First-principles data

formula  space group  theory  formation energy [eV per atom]
Sn$_3$SbBi$_3$  P$\bar{1}$  PET-OMat-S (machine-learned potential)  0.06